Simulation summary

DFT (PBE) predicts that a Fe atom occupying a Co lattice site (FeCo) in monoclinic Al3 Co2 in C2/m (x_Fe = 25%) has a density of states within about 0.4 eV of the Fermi level of 0.605 states/eV per atom.
BLYP gives the (010) facet of orthorhombic B2 Fe1 Ni1 in Amm2 (film thickness 7.0 Å) a magnetic moment of 0.26 μB per atom.
r2SCAN meta-GGA gives a 2D form of germanium phosphide an electron affinity of 3.96 eV.
DFT (PBE) predicts that the (100) facet of monoclinic Co1 Cu4 in C2/m (film thickness 14.6 Å) has a magnetic moment of 0.29 μB per atom.